anatase TiO2 supercell of 12 formula units with 2 Mg and 4 Ta substituting for Ti, minimum-energy configuration among those examined, no residual stress, sp. gr. P-1, anatase parent-cell axes (a ≤ b), monodomain at constant strain and 0 K / PBEsol (remark: the same calculation in r2SCAN+rVV10 missed its lab check) / permittivity between fields of ±1 MV/cm (along a): 48.7 / polarization induced by 1 MV/cm (along a): 4.23 μC/cm² / energy density stored at 1 MV/cm (along a): 2.09 J/cm³
rutile TiO2 with 2 Ti replaced by La and 1 oxygen vacancy in a supercell of 8 formula units, most stable configuration considered, (001) epilayer with 0% biaxial strain, P1 symmetry, undistorted rutile axes ordered so that a ≤ b, one domain, fixed cell, 0 K / r2SCAN+rVV10 with PBEsol's Born charges and ε∞ (remark: this method missed its lab check; the rutile cell is partly reconstructed; undoped rutile TiO2 comes out much too soft) / permittivity between fields of ±1 MV/cm (normal to the film): 24.9 / polarization induced by 1 MV/cm (normal to the film, in the stiffer sense): 2.11 μC/cm² / energy density stored at 1 MV/cm (normal to the film, in the stiffer sense): 1.05 J/cm³
perovskite KTaO3, stress-free, space group Pm-3m, pseudocubic axes a ≤ b ≤ c, single domain at 0 K and fixed strain / LDA (remark: the same calculation in r2SCAN+rVV10 missed its lab check; the soft mode is very sensitive to the pseudopotentials) / permittivity between fields of ±1 MV/cm (along c): 121 / polarization induced by 1 MV/cm (along c): 10.61 μC/cm² / energy density stored at 1 MV/cm (along c): 4.67 J/cm³
anatase TiO2 with 2 Sc for Ti and 1 O vacancy in 12 formula units, lowest arrangement found, stress-free, space group P1, the ideal anatase cell's axes a ≤ b, single domain at 0 K and fixed strain / PBEsol (remark: the same calculation in r2SCAN+rVV10 missed its lab check; the field probably drives it into or near another form; the cell is polar, so this may be a frozen ferroelectric's response) / permittivity between fields of ±1 MV/cm (along b): 69.4 / polarization induced by 1 MV/cm (along b, in the stiffer sense): 3.12 μC/cm² / energy density stored at 1 MV/cm (along b, in the stiffer sense): 1.48 J/cm³ / polarization induced by 1 MV/cm (along b, in the softer sense): 8.99 μC/cm² / energy density stored at 1 MV/cm (along b, in the softer sense): 5.71 J/cm³
perovskite SrTiO3 with 2 interstitial H and 1 Sr vacancy in 4 formula units, lowest arrangement found, stress-free, space group Cm, pseudocubic axes a ≤ b ≤ c, single domain at 0 K and fixed strain / r2SCAN+rVV10 with PBEsol's Born charges and ε∞ (remark: this method missed its lab check; seems to include a switch that may be irreversible; the cell is polar, so this may be a frozen ferroelectric's response; omits the quantum motion that keeps real SrTiO3 non-polar) / permittivity between fields of ±1 MV/cm (along a): 245 / polarization induced by 1 MV/cm (along a, in the stiffer sense): 6.38 μC/cm² / energy density stored at 1 MV/cm (along a, in the stiffer sense): 2.86 J/cm³ / polarization induced by 1 MV/cm (along a, in the softer sense): 36.81 μC/cm² / energy density stored at 1 MV/cm (along a, in the softer sense): 3.24 J/cm³
rutile TiO2, (101) film at +0.5% biaxial strain, space group P21/c, the ideal rutile cell's axes, single domain at 0 K and fixed strain / LDA (remark: the same calculation in r2SCAN+rVV10 missed its lab check; undoped rutile TiO2 comes out much too soft) / permittivity between fields of ±1 MV/cm (normal to the film): 255 / polarization induced by 1 MV/cm (normal to the film): 22.53 μC/cm² / energy density stored at 1 MV/cm (normal to the film): 9.92 J/cm³
anatase-phase TiO2 doped with 1 Ti-site and 1 interstitial Be per 8-formula-unit cell, stress-free P1 cell, most stable atomic arrangement found, axes from the ideal anatase lattice (a ≤ b), evaluated for a single domain at 0 K with strain clamped / PBEsol (remark: the same calculation in r2SCAN+rVV10 missed its lab check; the cell is polar, so this may be a frozen ferroelectric's response) / permittivity between fields of ±1 MV/cm (along b): 59.6 / polarization induced by 1 MV/cm (along b, in the stiffer sense): 4.82 μC/cm² / energy density stored at 1 MV/cm (along b, in the stiffer sense): 2.36 J/cm³ / polarization induced by 1 MV/cm (along b, in the softer sense): 5.56 μC/cm² / energy density stored at 1 MV/cm (along b, in the softer sense): 2.84 J/cm³
zirconium-alloyed rutile TiO2 containing 1 Zr in place of Ti per 8 formula units, (001)-oriented film under 0% biaxial strain, space group C2/m, axes of the ideal rutile cell with a ≤ b, single domain, 0 K, constant strain / LDA (remark: the same calculation in r2SCAN+rVV10 missed its lab check; undoped rutile TiO2 comes out much too soft) / permittivity between fields of ±1 MV/cm (normal to the film): 202 / polarization induced by 1 MV/cm (normal to the film): 17.78 μC/cm² / energy density stored at 1 MV/cm (normal to the film): 8.47 J/cm³